DFT results

Crystal	Functional	Remark	ΔΦ at 1/4 ML [eV]
+6%-strained zinc (0001) surface with adsorbed O atoms	r²SCAN	may be unconverged	0.48